Calculations on V adatom on free-standing 1H-MoSe₂ monolayer with a Mo monovacancy with rev-vdW-DF2 on r²SCAN+rVV10 geometries (remark: the same calculation in r2SCAN+rVV10 missed its lab check) yield an adsorption energy at the most stable site, relative to the isolated atom (positive = bound) of 11.22 eV, a transition-state energy relative to the isolated atom, for passage through the sheet of -5.16 eV, an energy relative to an adatom on the pristine sheet at its deepest site of -9.05 eV and a saddle-point energy for permeation through the sheet, relative to an adatom on the pristine sheet of -3.00 eV.

Calculations on the Mo_Ru-C_i pair in hexagonal Ru [No. 194] (96-site supercell, pair separation 2.06 Å, 4 common host neighbors, C coordinated by 5 Ru) with PBEsol on rescaled r²SCAN geometries (remark: not checked against measurements) yield a binding energy (positive for attraction) of 0.203 eV.

Calculations on the Al-H pair (Al on Rh's site and interstitial H) in Rh [Fm-3m] (108-site supercell, 2.12 Å apart, sharing 4 host neighbours, H beside 5 Rh) with RPBE on rescaled r²SCAN geometries (remark: not checked against measurements) yield a binding energy (positive for attraction) of -0.114 eV.

With RPBE on r²SCAN+rVV10 geometries, we obtain for one V atom on free-standing monolayer 1H-WS2 with a vacancy of one W and three of its S neighbours (cut from the upper face) (remark: the same calculation in r2SCAN+rVV10 missed its lab check) an adsorption energy at the most stable site, relative to the isolated atom (positive = bound) of 6.40 eV and an energy relative to an adatom on the pristine sheet at its deepest site of -4.85 eV.

Calculations on one Fe atom on substrate-free monolayer 1H-MoSe₂ with a Mo-centred vacancy complex that includes all six Se neighbours, three from each face with RPBE on r²SCAN+rVV10 geometries (remark: the same calculation in r2SCAN+rVV10 missed its lab check; the empty opening is metastable; a lower state that displaces an atom of the sheet isn't counted) yield an adsorption energy at the most stable site, relative to the isolated atom (positive = bound) of 5.08 eV and an energy relative to an adatom on the pristine sheet at its deepest site of -3.91 eV.

With HSE06-D3(BJ) on r²SCAN+rVV10 geometries, we obtain for one selenium atom on suspended defect-free monolayer 1H-MoS₂ (remark: barely checked against measurements) an adsorption energy at the most favorable site (isolated-atom reference, positive if exothermic) of 1.61 eV.

Calculations on single N atom on free-standing 1L h-BN with a single B vacancy rimmed by 3 substitutional O atoms with r²SCAN+rVV10 (remark: barely checked against measurements; a lower state that displaces an atom of the sheet isn't counted) yield an adsorption energy at the most favorable site (isolated-atom reference, positive if exothermic) of 0.43 eV.

Calculations on the Cu_Mo-B_i pair in cubic Mo [No. 229] (periodic simulation cell of 108 sites) with r²SCAN (remark: not checked against measurements; the interaction reaches far, so further shells and periodic images may matter) yield a maximum binding energy among the configurations examined (attraction positive) of 1.052 eV.

With RPBE on rescaled r²SCAN geometries, we obtain for the Co_Cu-H_i pair in cubic Cu [No. 225] (108-site supercell, pair separation 1.82 Å, 4 common host neighbors, H coordinated by 5 Cu) (remark: not checked against measurements) a binding energy (positive for attraction) of 0.179 eV.

Calculations on the C_Ni–H_i pair (with C off-center) in orthorhombic NiSi [No. 62] (MnP prototype, 96-site supercell, pair distance 2.71 Å, 1 common host neighbour, C coordinated by 4 Si and 1 Ni, H by 3 Ni and 2 Si) with PBEsol on rescaled r²SCAN geometries (remark: not checked against measurements; may include binding to the vacancy beside C; the interaction reaches far, so further shells and periodic images may matter) yield a binding energy (positive for attraction) of 0.046 eV.

Calculations on Zr single atom on freestanding 1H-MoS₂ (monolayer) with a 21.8° tilt grain boundary of 5-7 dislocation cores and Mo-Mo bonds with r²SCAN+rVV10 (remark: this method missed its lab check) yield an adsorption energy at the most stable site, relative to the isolated atom (positive = bound) of 6.72 eV, a transition-state energy relative to the isolated atom, for passage through the sheet of -4.66 eV, an energy relative to bulk Zr at its deepest site of -0.76 eV, an energy of the penetration transition state referenced to bulk Zr of 1.30 eV, an energy relative to an adatom on the pristine sheet at its deepest site of -3.76 eV and a saddle-point energy for permeation through the sheet, relative to an adatom on the pristine sheet of -1.70 eV.

Calculations on one calcium atom on an unsupported 1T-phase HfSe₂ monolayer with one selenium vacancy on the upper side with RPBE on r²SCAN+rVV10 geometries (remark: the same calculation in r2SCAN+rVV10 missed its lab check; a site away from the opening is lower) yield an adsorption energy at the most stable site, relative to the isolated atom (positive = bound) of 2.48 eV and an energy relative to an adatom on the pristine sheet at its deepest site of 0.28 eV.